r2SCAN+rVV10 gives a neutral F-site vacancy in monoclinic HgCs2F in C2/m, no. 12 (F-rich) a formation energy of 5.9 eV.

r2SCAN+U+rVV10 gives the (100) surface plane of cubic perovskite strontium titanate a surface energy of 1.5 J/m².